## tetragonal GaNi2Ti (P4/mmm, #123)
PBEsol results
remark: without LO-TO splitting
highest optical phonon frequency at Γ: 304 cm^-1